Computed values

Task: estimate the DFT (PBEsol) result for an iron dopant on an aluminum site (FeAl) (next to 8 Al, 2 Nb and 2 Ta) in TaNbMoAl9 (No. 42) (1 in 27).
Answer: energy of substitution 0.3 eV

Q: What does r2SCAN-L give for an antimony dopant on a niobium site (SbNb) (site 1 of 3) in ordered Ta2.5Nb1.5CN (No. 156) (1 in 12) (remark: doubtful: it includes the strain energy of another functional's geometry)?
A: The energy of substitution is 4.4 eV.

Q: What does MACE-MPA-0 (machine-learned potential) give for a niobium dopant on a zirconium site (NbZr) in ordered BaZr0.5Ti0.5O3 (No. 225) (1 in 4)?
A: The energy of substitution is 1.6 eV.

Task: estimate the r2SCAN meta-GGA result for As substituting for Se (site 1 of 4) in HfSeTe (P3m1) (1 in 16) (remark: doubtful: it includes the strain energy of another functional's geometry).
Answer: energy of substitution 2.1 eV

Task: estimate the DFT (PBEsol) result for a cobalt dopant on an iron site (CoFe) in Y2Mn3FeSi4 (No. 115) (1 in 4).
Answer: energy of substitution -0.3 eV

Task: estimate the r2SCAN meta-GGA result for Sb substituting for Ti (site 3 of 3) in PbTi3O7 (P21/m) (1 in 12).
Answer: energy of substitution 6.9 eV

Q: What does mBEEF give for Nb substituting for Cr in VMo2CrO6 (R3) (1 in 4) (remark: doubtful: it includes the strain energy of another functional's geometry)?
A: The energy of substitution is -0.6 eV.

Q: What does SevenNet-l3i5 (machine-learned potential) give for a gadolinium dopant on an yttrium site (GdY) in Y2TaPt9 (No. 123) (1 in 4)?
A: The energy of substitution is 0.1 eV.

Task: estimate the MACE-MPA-0 (machine-learned potential) result for a titanium dopant on a zirconium site (TiZr) in MnFeZrSi2 (No. 119) (1 in 5).
Answer: energy of substitution 0.7 eV

Q: What does N12 give for a tin dopant on a gallium site (SnGa) (site 2 of 2) in ordered Ga0.75Al0.25P0.5Sb0.5 (No. 35) (1 in 12) (remark: doubtful: it includes the strain energy of another functional's geometry)?
A: The energy of substitution is 1.2 eV.

Task: estimate the DFT (PBEsol) result for a phosphorus dopant on a germanium site (P(Ge)) in half-Heusler VCoGe (1 in 8) (remark: doubtful).
Answer: energy of substitution -0.6 eV

Task: estimate the HSE06 hybrid DFT result for a tin dopant on a bismuth site (SnBi) in a sheet of MgBi2Te4 (1 in 8) (remark: doubtful: it includes the strain energy of another functional's geometry).
Answer: energy of substitution 0.4 eV

Q: What does BEEF-vdW give for Ga substituting for Pt in Pt2NiAl3 (P-4m2) (1 in 8) (remark: doubtful: it includes the strain energy of another functional's geometry)?
A: The energy of substitution is 1.9 eV.

Q: What does rVV10 give for a bromine dopant on a sulfur site (BrS) (site 1 of 4) in ordered GaTe0.125Se0.375S0.5 (No. 6) (1 in 8)?
A: The energy of substitution is 1.0 eV.

Q: What does r2SCAN+D3(BJ) give for a cadmium dopant on an aluminum site (CdAl) (site 2 of 4) in ordered AlTe0.5Se0.5 (No. 156) (1 in 16) (remark: doubtful)?
A: The energy of substitution is 0.8 eV.

Q: What does rVV10 give for a chlorine dopant on a sulfur site (ClS) (next to 3 Sn) in HfSn3S2Se6 (No. 6) (1 in 8)?
A: The energy of substitution is -1.2 eV.

Q: What does HSE06+D3(BJ) give for a phosphorus dopant on a selenium site (PSe) (site 1 of 4) in TaMoS2Se2 (No. 156) (1 in 12) (remark: doubtful: it includes the strain energy of another functional's geometry)?
A: The energy of substitution is 1.6 eV.

Q: What does HSE06 hybrid DFT give for Mn substituting for Co in PdCoGe (P-62m) (1 in 9) (remark: not the ground state; doubtful: it relaxed to a cell whose proportions differ from the given one's by over 8%)?
A: The energy of substitution is -1.0 eV.

Task: estimate the SOGGA11 result for a tungsten dopant on a titanium site (WTi) in TiIrSi (No. 157) (1 in 9).
Answer: energy of substitution 2.3 eV

Task: estimate the DFT (PBEsol) result for Pb substituting for Au in AcAuAsH (P3m1) (1 in 8) (remark: doubtful).
Answer: energy of substitution 2.5 eV

Task: estimate the SevenNet-0 (machine-learned potential) result for Ge substituting for N (site 2 of 2) in CaSiN2 (Pna21) (1 in 16).
Answer: energy of substitution 4.8 eV

Task: estimate the r2SCAN meta-GGA result for a boron dopant on a carbon site (B(C)) (next to 6 V) in VTaCSi (No. 164) (1 in 8).
Answer: energy of substitution 0.3 eV

Task: estimate the r2SCAN meta-GGA result for Sc substituting for Ti (12-fold site) in Ti5Co2 (P-1) (1 in 20).
Answer: energy of substitution 0.7 eV

Q: What does rev-vdW-DF2 give for a lutetium dopant on a scandium site (LuSc) (next to 4 As and 2 Se) in Sc5As2Se2 (No. 64) (1 in 20) (remark: doubtful: it includes the strain energy of another functional's geometry)?
A: The energy of substitution is 0.5 eV.

Q: What does DFT (PBEsol) give for Ge substituting for Sb in Na4Ag2PSb (Amm2) (1 in 4)?
A: The energy of substitution is 1.5 eV.

Q: What does OFR2 give for a gold dopant on a silver site (AuAg) in Zr4Ag (No. 139) (1 in 5) (remark: doubtful: it includes the strain energy of another functional's geometry)?
A: The energy of substitution is -1.0 eV.

Q: What does vdW-DF2 give for a hafnium dopant on a titanium site (HfTi) (site 1 of 2) in TiCo3 (No. 12) (1 in 9) (remark: doubtful: it includes the strain energy of another functional's geometry)?
A: The energy of substitution is 0.4 eV.

Q: What does DFT (PBEsol) give for Al substituting for Ga in La2Ni3Ga2 (P21/m) (1 in 8)?
A: The energy of substitution is 0.1 eV.

Task: estimate the MACE-MPA-0 (machine-learned potential) result for Hg substituting for Al (13-fold site) in Ti6Ir7Al16 (Fm-3m) (1 in 16).
Answer: energy of substitution 2.1 eV

Task: estimate the BLYP result for Sn substituting for Al in Ta3Al2C (P4132) (1 in 8) (remark: doubtful: it includes the strain energy of another functional's geometry).
Answer: energy of substitution 1.7 eV

Task: estimate the DFT (PBEsol) result for a fluorine dopant on a nitrogen site (FN) in w-BN (1 in 36).
Answer: energy of substitution 6.7 eV

Q: What does DFT (PBEsol) give for a potassium dopant on a barium site (KBa) in BaMg2Si2 (No. 139) (1 in 5)?
A: The energy of substitution is 1.4 eV.